{"compound": "HfOF2 in amorphous form", "system": "reaction Hf* + 4 F* + Sn(acac)2(g) → Hf vacancy + HfF3(acac)(g) + SnF(acac)(g) at a top Hf atom (originally bonded to 6 F), A = 1.39 nm² per surface cell", "method": "HSE06-D3(BJ)//r2SCAN+rVV10", "remark": "r2SCAN+rVV10 missed its lab check on which materials etch; one site of one small amorphous model", "overall reaction energy per removed atom [eV]": 2.02}